DFT results

## TlInBi in Imm2
DFT (r2SCAN) results
D_calc: 9.43 g/cm3
cohesive energy (E_coh): 2.23 eV/atom
DOS at the Fermi level: 0.42 per eV per atom

## cubic RuSb in P213, #198
DFT (r2SCAN) results
D_calc: 9.91 g/cm3
decomposition energy ΔEd (compound minus competing phases): 295 meV atom⁻¹
cohesive energy (E_coh): 4.34 eV/atom
DOS at the Fermi level: 0.21 per eV per atom

## TaCoSi in Pnma
DFT (r2SCAN) results
magnetization M: 0.00 μB per atom

## triclinic Mg2B2O5
r²SCAN+rVV10 results
D_calc: 2.95 g/cm3
decomposition energy ΔEd (compound minus competing phases): -16 meV atom⁻¹
cohesive energy (E_coh): 6.28 eV/atom
experiment: density 2.92 g/cm³ (triclinic)